ScCp2Cl adsorbed on Al/Sc-terminated Al3Sc(111) | optB88-vdW//rev-vdW-DF2 (remark: the same calculation in rev-vdW-DF2 missed its lab check) | adsorption energy (negative values indicate binding) -1.51 eV | reaction energy to form it from solid scandium and gaseous CH$_4$, HCl and H$_2$ 5.96 eV
bare (0001) surface of α-Al$_2$O$_3$, ordered monolayer of the carboxylic acid C5H10O2 (R-COOH → RCOO* + H*, R = butyl, H* on a surface anion) | rev-vdW-DF2 (remark: not checked against measurements; a small difference, which magnifies errors; at one density or more, a surface atom has sunk, which raises the work function, and another form may be as low) | energy change per molecule added on taking the packing density from 2.56 to 3.41 per nm² (negative if energy is released) -2.1 eV | energy change per molecule added on taking the packing density from 3.41 to 5.11 per nm² (negative if energy is released) -2.3 eV
gas-phase dissociation (CH2SiCl2)2⁻ → C2H4Cl3Si2⁻ (SMILES Cl[Si]1C[Si](Cl)(Cl)C1) + Cl, parent molecule: 1,1,3,3-tetrachloro-1,3-disilacyclobutane | ωB97M-V//ωB97X-D3(BJ) (remark: not checked against measurements) | ΔE of dissociation at 0 K 2.91 eV
clean molybdenum (110) surface, reaction [C4H7O]* + Ru(EtCp)2 → EtCp* + [C4H7O]Ru(EtCp)* (Ru(EtCp)2 = bis(ethylcyclopentadienyl)ruthenium) at a full inhibitor layer of butanal (bound by butanal → C4H7O* + ½ H2; 5.9 per nm²), less one molecule per cell,, 1.54 nm² surface unit cell, gas-phase pressure of 10 Pa | transition-state theory on rev-vdW-DF2//r2SCAN+rVV10 (remark: not checked against measurements; from a constrained structure, not a true saddle; the final products' energy is unknown; with estimated vibrations) | lg(r$_{net}$ / s⁻¹) per site, competing pathways excluded, T = 150 °C -68.2 | lg(r$_{net}$ / s⁻¹) per site, competing pathways excluded, T = 250 °C -55.4 | lg(r$_{net}$ / s⁻¹) per site, competing pathways excluded, T = 350 °C -46.7
HfO$_2$ (hafnium oxide) (Pca2$_1$, orthorhombic), interstitial N ($\mathrm{N_{i}}$) diffusion, path: the lowest for long-range travel along one line, charge -3 | r2SCAN (remark: depends on the cell's size; not checked against measurements) | migration energy barrier 1.38 eV
wurtzite gallium nitride, complex formed by a missing Ga atom and an interstitial F atom, charge +1, spin 3/2, about C3v symmetry, nucleus: Ga with 4 N at 1.93 to 1.94 Å, 1.93 Å from the atom with the most spin, mean of 3 alike | r2SCAN on HSE06 geometries (remark: a state with opposed spins is lower; the ground state is unsure; the isotropic part lacks core polarization; in a test radical the isotropic part was over 25% off the all-electron value) | ⁶⁹Ga isotropic hyperfine coupling -35.4 MHz | ⁶⁹Ga anisotropic hyperfine parameter b (A∥ = a + 2b) 1.22 MHz
N-doped amorphous In-Ga-O (one N_O, In:Ga = 2:1), oxygen site, original nearest neighbors: Ga 1.85 Å, In 2.07 Å, In 2.11 Å | HSE06 (relaxed in HSE06) (remark: a learned potential made the glass; not checked against measurements, and a related check on crystals missed; the RPA puts such levels lower in energy; one site in one model; may include the glass's own relaxation) | (+1/−1) CTL below the CBM 0.91 eV
gaseous SiF3(OSiH3), name: trifluoro(siloxy)silane | ωB97M-V without VV10//ωB97X-D3(BJ) | dipole moment μ 1.99 D
TiO$_2$(001) (anatase, hydroxylated, terminal OH at 4.7 nm⁻²), C atom (in C2F3O2; bonded to 2 O and C) of the adsorbed product of the step OH* + CF3COOH → O2CCF3* + H2O, adsorbed at a surface density of 0.78 × 10¹⁴ per cm² | r2SCAN ΔSCF on r2SCAN+rVV10 geometries (remark: not checked against measurements; the real surface's full reconstruction is left out; the product may have lower forms) | C 1s BE shift due to initial-state effects (ref. C bound to 2 O and C in CF$_3$COOH vapour) 0.03 eV
gas-phase reaction Zn(SiMe3)Cl → ZnCl + SiMe3 | PBE0-D3(BJ) | Zn-Si bond length to the leaving ligand in the reactant 2.350 Å | total WMBO to the leaving ligand 0.73 | k$_{rel}$ (relaxed force constant) of the bond undergoing dissociation 134 N/m | q$_{Bader}$(LG), reactant (LG = leaving group) 0.13 e | electronic dissociation energy to unrelaxed fragments 295 kJ mol⁻¹
amorphous In-Ga-Zn oxide (In:Ga:Zn = 3:1:2), Ga atom (neighbours O at 1.81, 1.84, 1.86 and 1.87 Å; nearest metal Zn at 3.00 Å; 3.27 Å from the defect) at interstitial H (charge +1; as a hydroxyl; nearest metals In at 2.5 Å, Zn at 2.5 Å, Zn at 2.5 Å, Ga at 2.7 Å and Ga at 3.0 Å) | r2SCAN (remark: not checked against measurements; a learned potential made the glass; without the cell's charged background, about 0.2 eV higher per unit of positive charge; with the core hole its sign may differ) | initial-state Ga 1s core-level binding energy shift relative to the Ga average in the defect-free film -0.32 eV | initial-state chemical shift of the Ga 1s XPS binding energy from the same atom's defect-free value -0.40 eV
the reaction chain-C6* → CCCCC* + C* on Si-terminated MnP-type RhSi(011) (axes b < a < c), chain-C6: a chain of bare carbon atoms | RPBE//rev-vdW-DF2 | activation energy from the adsorbed reactant 2.14 eV
amorphous In-Zn-O with In:Zn = 2:1, O atom (bonded to 4 In; 3.12 Å from the defect) at interstitial H (charge -1; as a hydroxyl; nearest metals In at 2.5 Å, Zn at 2.6 Å, In at 2.7 Å, In at 2.9 Å and In at 2.9 Å) | LAK on r2SCAN geometries (remark: such values missed their lab check; a learned potential made the glass; it may ionize in a larger cell; metals trap two of the electrons, and in HSE06 such forms are almost never as stable as charge +1; includes a lasting rearrangement of the glass) | ¹⁷O NMR quadrupolar coupling parameter C_Q 2.15 MHz
gas-phase dissociative electron attachment e⁻ + SH(OEt) → S(OEt) + H⁻ | B2GP-PLYP-D3(BJ)//ωB97X-D3(BJ) (remark: not checked against measurements) | E$_{th}$ (thermochemical, 0 K) 2.63 eV
amorphous SiO$_2$ surface bearing 4.1 OH per square nanometre, etch step (*O)SiF3 + HCl(g) → *OH + SiClF3(g) (HCl breaking the last Si-O back bond; once the site has reacted with 2 HF), Si site, starting bonds (Å): F 1.56, F 1.57, F 1.57, O 1.60, cell 1.45 nm² | r2SCAN+rVV10 (remark: one patch of a glass that a learned potential made; one site of one small amorphous model; the surface is metastable, as it has a lower form) | net Bader charge on the reacting Si atom at the saddle point 3.35 e | net Bader charge on the reacting O atom at the saddle point -1.57 e | net Bader charge on the reacting Cl atom at the saddle point -0.67 e | net Bader charge on the reacting H atom at the saddle point 0.62 e
a-InGaZnO$_4$ slab with 6.9 surface OH per nm², reaction O-H* + Hf(NMe2)4 → O-Hf(NMe2)3* + HNMe2 (Hf(NMe2)4 = tetrakis(dimethylamido)hafnium), 1.16 nm² surface unit cell, gas-phase pressure of 10 Pa | transition-state theory on rev-vdW-DF2//r2SCAN+rVV10 (remark: this method missed its lab check on sticking probabilities; a lower path may exist; a lower, reacted state exists; one patch of a glass that a learned potential made; the slab has a lower form) | lg(r$_{net}$ / s⁻¹) per site, competing pathways excluded, T = 150 °C 4.1 | lg(r$_{net}$ / s⁻¹) per site, competing pathways excluded, T = 250 °C 4.1 | lg(r$_{net}$ / s⁻¹) per site, competing pathways excluded, T = 350 °C 4.0 | lg(r$_{net}$ / s⁻¹) per site, competing pathways excluded, T = 450 °C 4.0
NH$_2$/NH-terminated amorphous Si$_3$N$_4$ (4.3 NH$_2$/nm², 4.3 NH/nm²), reaction N-H* + MoO2Br2 → N-MoO2Br* + HBr at a full inhibitor layer of acetylacetone (enol) (bound by Hacac + NH2* → C5H7O2* + NH3; 3.4 per nm²), 1.16 nm² periodic slab model | optB88-vdW//r2SCAN+rVV10 (remark: not checked against measurements; a higher saddle may lie on the way; an unconfirmed saddle; its edge-sharing tetrahedra may be unusually reactive; one patch of a glass that a learned potential made; the slab has a lower form) | apparent barrier (transition state vs. separated reactants) 1.42 eV | activation barrier relative to the adsorbed state 2.41 eV | ΔE$_{TS}$ = E$_{TS}$(with inhibitor) − E$_{TS}$(without inhibitor), best site on each surface 2.32 eV
the gas-phase reaction TiCp(NMe2)3 + H2 → TiH(NMe2)3 + CpH | transition-state theory on ωB97M-V//PBE0-D3(BJ) (remark: not checked against measurements) | log10 of the reaction frequency per molecule (s⁻¹) in 100 Pa of co-reactant at 200 °C -18.1 | log10 of the reaction frequency per molecule (s⁻¹) in 100 Pa of co-reactant at 300 °C -14.2 | log10 of the reaction frequency per molecule (s⁻¹) in 100 Pa of co-reactant at 400 °C -11.5
aqueous half-reaction [Ce(HO2)3(H2O)4]⁺ + e⁻ ⇌ [Ce(HO2)3(H2O)3] + H2O, ligand, in any protonation state: peroxide | r2SCAN-D4/SMD//B3LYP-D4 with 12 explicit outer waters (remark: the method's mean absolute error on like measurements is 0.30 V; Ce's f orbital was held fixed, which can move it by several kJ/mol) | E°_red (vs. SHE) -0.09 V
SiGe (F-43m) at a substitutional Bi doping level of 8.7×10²⁰ cm⁻³ (Ge-site dopant fraction x = 3.7%), long-range-ordered alloy, regularly spaced neutral dopants, constrained to the pristine r2SCAN cell, no SO coupling | HSE06 on r2SCAN geometries (remark: this method missed its lab check) | Fermi level position with respect to the valence band edge (E$_F$ − E$_v$) 1.284 eV | m*$_{opt}$ (electrons) 0.363 mₑ | plasma energy E$_p$ without background dielectric screening 1.82 eV
amorphous In-Ga-O with In:Ga = 1:1, O atom (bonded to 2 In and 1 Ga; 1.97 Å from the defect) at interstitial H (charge -1; as a hydroxyl; nearest metals In at 2.7 Å, In at 2.7 Å, Ga at 2.9 Å, In at 3.0 Å and In at 3.0 Å) | r2SCAN (remark: not checked against measurements; a learned potential made the glass; metals trap two of the electrons, and in HSE06 such forms are almost never as stable as charge +1; without the cell's charged background, about 0.2 eV higher per unit of positive charge; with the core hole its sign may differ) | initial-state O 1s core-level binding energy shift relative to the O average in the defect-free film -0.20 eV | initial-state chemical shift of the O 1s XPS binding energy from the same atom's defect-free value 0.24 eV
gas-phase dissociative ionization e⁻ + HiPr-amd → (CH3)2CHNHC(CH3)NC(CH3)2⁺ + H + 2 e⁻, parent molecule: N,N'-diisopropylacetamidine | ωB97M-V//ωB97X-D3(BJ) | E$_{th}$ (thermochemical, 0 K) 8.44 eV
In-Ga-Zn oxide (amorphous, 1:4:1 metal atomic ratio), O atom (bonded to 2 Ga and 2 Zn; 3.86 Å from the defect) at interstitial H (charge -1; as H on metal; nearest metals In at 1.9 Å, In at 2.0 Å, Zn at 2.8 Å, In at 2.9 Å and Ga at 3.2 Å) | r2SCAN (remark: such values missed their lab check; a learned potential made the glass; usually not the lowest form at this charge) | ¹⁷O NMR quadrupolar coupling parameter C_Q 2.63 MHz | EFG asymmetry parameter η 0.46
gaseous InMe2(NEt2), name: (diethylamido)dimethylindium | ωB97M-V//ωB97X-D3(BJ) | rms radius of the anion orbital holding the extra electron after geometry relaxation 2.4 Å